When carbon substituting for oxygen complexed with magnesium substituting for zirconium in baddeleyite (zirconium oxide) (charge -1, spin 1/2, on the O site with 3 Zr at a mean 2.09 Å, about C1 symmetry, nucleus: O with 1 C at 1.40 Å, 1 Mg at 2.05 Å and 2 Zr at 2.12 to 2.53 Å, 1.4 Å from the atom with the most spin) is calculated with DD-PBE0 on HSE06 geometries (remark: this charge is never the stable one), the ¹⁷O A_iso is -13.6 MHz, the anisotropic ¹⁷O hyperfine coupling constant b (A∥ = a + 2b) is -22.8 MHz, the oxygen-17 quadrupole coupling constant (QCC) is -6.28 MHz and the site spin magnetisation (Voronoi-cell integration) is 0.134 electrons.
When strontium substituting for hafnium complexed with yttrium substituting for hafnium in o-hafnium dioxide in Pca21 (charge 0, spin 1/2, about C1 symmetry, nucleus: O with 2 Hf at 2.06 Å, 1 Y at 2.25 Å and 1 Sr at 2.86 Å, 2.61 Å from the atom with the most spin) is calculated with r2SCAN on HSE06 geometries (remark: a lower, rearranged state exists; the electron may be partly the host's own; in a test radical the isotropic part was over 25% off the all-electron value), the ¹⁷O A_iso is -15.8 MHz and the anisotropic ¹⁷O hyperfine coupling constant b (A∥ = a + 2b) is -12.3 MHz.
When Ag on Zn's site next to N on O's site in wurtzite ZnO in P63mc (charge 0, spin 1, about C1 symmetry, nucleus: O with 3 Zn at 1.94 to 1.95 Å and 1 Ag at 2.23 Å, 3.46 Å from the atom with the most spin) is calculated with PBEsol on HSE06 geometries (remark: the ground state is unsure), the ¹⁷O A_iso is -6.84 MHz, the anisotropic ¹⁷O hyperfine coupling constant b (A∥ = a + 2b) is -5.14 MHz, the oxygen-17 quadrupole coupling constant (QCC) is 0.86 MHz and the site spin magnetisation (Voronoi-cell integration) is 0.083 electrons.
When gallium substituting for magnesium complexed with scandium substituting for magnesium in periclase (magnesia) (charge -1, spin 1/2, about C2v symmetry, nucleus: O with 5 Mg at 2.07 to 2.12 Å and 1 Sc at 2.32 Å, 2.32 Å from the atom with the most spin, mean of 2 alike) is calculated with DD-PBE0 on HSE06 geometries, the ¹⁷O A_iso is 1.08 MHz, the anisotropic ¹⁷O hyperfine coupling constant b (A∥ = a + 2b) is -0.85 MHz, the oxygen-17 quadrupole coupling constant (QCC) is 0.37 MHz and the site spin magnetisation (Voronoi-cell integration) is 0.010 electrons.
When calcium substituting for gallium complexed with an interstitial lithium atom in beta-gallia in C2/m (charge +1, spin 1/2, on the Ga site with 6 O at a mean 2.00 Å, about C1 symmetry, nucleus: O with 3 Ga at 1.84 to 1.97 Å, 2.78 Å from the atom with the most spin) is calculated with DFT-HSE06, the ¹⁷O A_iso is -14.2 MHz, the anisotropic ¹⁷O hyperfine coupling constant b (A∥ = a + 2b) is -11.7 MHz, the oxygen-17 quadrupole coupling constant (QCC) is 4.20 MHz, the η_EFG is 0.48, the site spin magnetisation (Voronoi-cell integration) is 0.065 electrons and the integrated s spin density inside the atomic PAW sphere is 0.002 electrons.
When nitrogen substituting for oxygen complexed with silicon substituting for aluminum in α-aluminium oxide (charge +1, spin 1/2, about C1 symmetry, nucleus: O with 4 Al at 1.85 to 2.02 Å, 2.69 Å from the atom with the most spin) is calculated with DD-PBE0 on HSE06 geometries, the ¹⁷O A_iso is -11.0 MHz, the anisotropic ¹⁷O hyperfine coupling constant b (A∥ = a + 2b) is -5.38 MHz, the oxygen-17 quadrupole coupling constant (QCC) is 2.41 MHz and the site spin magnetisation (Voronoi-cell integration) is 0.030 electrons.
When phosphorus substituting for silicon complexed with titanium substituting for hafnium in hafnon (hafnium orthosilicate) (charge -1, spin 1, about Cs symmetry, nucleus: O with 1 P at 1.51 Å and 1 Hf at 2.13 Å, 2.73 Å from the atom with the most spin) is calculated with DD-PBE0 on HSE06 geometries, the ¹⁷O A_iso is -13.7 MHz, the anisotropic ¹⁷O hyperfine coupling constant b (A∥ = a + 2b) is -1.21 MHz, the oxygen-17 quadrupole coupling constant (QCC) is -6.11 MHz and the site spin magnetisation (Voronoi-cell integration) is 0.026 electrons.
When vanadium substituting for titanium in anatase titania in I41/amd (charge 0, spin 1/2, about Cs symmetry, nucleus: O with 1 V at 1.77 Å and 2 Ti at 2.05 to 2.07 Å, 1.77 Å from the atom with the most spin) is calculated with r2SCAN on HSE06 geometries (remark: in a test radical the isotropic part was over 25% off the all-electron value), the ¹⁷O A_iso is 9.43 MHz and the anisotropic ¹⁷O hyperfine coupling constant b (A∥ = a + 2b) is 1.78 MHz.
We ran PBEsol on HSE06 geometries on P on Si's site next to P on Si's site in Si2N2O in Cmc21 (charge -1, spin 1/2, about C1 symmetry, nucleus: O with 1 P at 1.62 Å and 1 Si at 1.64 Å, 1.62 Å from the atom with the most spin) (remark: this charge is never the stable one) and found that its ¹⁷O A_iso is -9.03 MHz, its anisotropic ¹⁷O hyperfine coupling constant b (A∥ = a + 2b) is -13.7 MHz, its oxygen-17 quadrupole coupling constant (QCC) is -5.15 MHz and its site spin magnetisation (Voronoi-cell integration) is 0.091 electrons.
We ran DFT-HSE06 on Zr on Y's site next to Zr on Y's site in cubic Y2O3 in Ia-3 (charge -1, spin 1/2, on the Y site with 6 O at a mean 2.28 Å and the Y site with 6 O at a mean 2.28 Å, about C1 symmetry, nucleus: O with 2 Zr at 2.16 to 2.33 Å and 2 Y at 2.27 to 2.30 Å, 2.16 Å from the atom with the most spin) and found that its ¹⁷O A_iso is -6.29 MHz, its anisotropic ¹⁷O hyperfine coupling constant b (A∥ = a + 2b) is -3.55 MHz, its oxygen-17 quadrupole coupling constant (QCC) is -0.82 MHz, its η_EFG is 0.80, its site spin magnetisation (Voronoi-cell integration) is 0.055 electrons and its integrated s spin density inside the atomic PAW sphere is 0.001 electrons.
We ran DD-PBE0 on HSE06 geometries on Zr on Si's site next to Zr on Si's site in α-quartz SiO2 in P3221 (charge -1, spin 1/2, about C1 symmetry, nucleus: O with 1 Si at 1.58 Å and 1 Zr at 1.97 Å, 3.69 Å from the atom with the most spin) (remark: a lower, rearranged state exists) and found that its ¹⁷O A_iso is -19.7 MHz, its anisotropic ¹⁷O hyperfine coupling constant b (A∥ = a + 2b) is -3.36 MHz, its oxygen-17 quadrupole coupling constant (QCC) is -3.03 MHz and its site spin magnetisation (Voronoi-cell integration) is 0.065 electrons.
When tantalum substituting for hafnium in HZO in Pc (polar orthorhombic phase, Hf and Zr in alternate (001) planes, charge -1, spin 1, about C1 symmetry, nucleus: O with 2 Zr at 2.03 to 2.17 Å and 1 Hf at 2.10 Å, 3.57 Å from the atom with the most spin) is calculated with PBEsol on HSE06 geometries, the ¹⁷O A_iso is -5.25 MHz, the anisotropic ¹⁷O hyperfine coupling constant b (A∥ = a + 2b) is -1.05 MHz, the oxygen-17 quadrupole coupling constant (QCC) is 1.21 MHz and the site spin magnetisation (Voronoi-cell integration) is 0.029 electrons.
We ran PBEsol on HSE06 geometries on nitrogen substituting for oxygen complexed with tin substituting for indium in cubic indium sesquioxide (charge +1, spin 1/2, on the In site with 6 O at a mean 2.18 Å, about C1 symmetry, nucleus: O with 1 Sn at 2.11 Å and 3 In at 2.21 to 2.29 Å, 2.82 Å from the atom with the most spin) and found that its ¹⁷O A_iso is -5.12 MHz, its anisotropic ¹⁷O hyperfine coupling constant b (A∥ = a + 2b) is -8.76 MHz, its oxygen-17 quadrupole coupling constant (QCC) is 2.58 MHz and its site spin magnetisation (Voronoi-cell integration) is 0.051 electrons.
We ran DFT-HSE06 on iron substituting for germanium in rutile germanium oxide (charge -1, spin 5/2, about D2h symmetry, nucleus: O with 3 Ge at 1.87 to 1.90 Å, 4.44 Å from the atom with the most spin, mean of 8 alike) and found that its ¹⁷O A_iso is -0.38 MHz, its anisotropic ¹⁷O hyperfine coupling constant b (A∥ = a + 2b) is -0.23 MHz, its oxygen-17 quadrupole coupling constant (QCC) is 8.07 MHz, its η_EFG is 0.13, its site spin magnetisation (Voronoi-cell integration) is 0.003 electrons and its p-orbital spin population in the atom's PAW sphere is 0.003 electrons.
When technetium substituting for titanium in tetragonal strontium titanium oxide (charge -1, spin 1, about C2h symmetry, nucleus: O with 1 Ti at 1.93 Å, 1 Tc at 1.98 Å and 2 Sr at 2.68 to 2.69 Å, 1.98 Å from the atom with the most spin, mean of 2 alike) is calculated with DFT-HSE06 (remark: some of the distortion may be the host's own), the ¹⁷O A_iso is 0.55 MHz, the anisotropic ¹⁷O hyperfine coupling constant b (A∥ = a + 2b) is 3.27 MHz, the oxygen-17 quadrupole coupling constant (QCC) is -2.37 MHz, the η_EFG is 0.00, the site spin magnetisation (Voronoi-cell integration) is 0.095 electrons and the p-orbital spin population in the atom's PAW sphere is 0.047 electrons.
When tin substituting for lanthanum in hexagonal lanthanum(III) oxide (charge 0, spin 1/2, about C3v symmetry, nucleus: O with 5 La at 2.42 to 2.83 Å, 3.21 Å from the atom with the most spin, mean of 3 alike) is calculated with DFT-HSE06 (remark: this charge is never the stable one), the ¹⁷O A_iso is -12.7 MHz, the anisotropic ¹⁷O hyperfine coupling constant b (A∥ = a + 2b) is -4.02 MHz, the oxygen-17 quadrupole coupling constant (QCC) is 1.05 MHz, the η_EFG is 0.13, the site spin magnetisation (Voronoi-cell integration) is 0.035 electrons and the integrated s spin density inside the atomic PAW sphere is 0.002 electrons.